First-principles data

* reaction Ni(CH2CHCH2)Cp(g) + 3 CH3CH2OH(g) → Ni(s) + 8/3 CH3CHCH2(g) + 3 CH3CHO(g): CCSD(T) with measured sublimation enthalpies reaction enthalpy at 298 K 0.65 eV
* reaction Cu(P(CH3)3)Cp(g) + 15/2 N2O(g) → Cu(s) + P(CH3)3(g) + 5 CO(g) + 15/2 N2(g) + 5/2 H2O(g): ωB97M-V with measured sublimation enthalpies (remark: this method missed its lab check) reaction enthalpy at 298 K -20.19 eV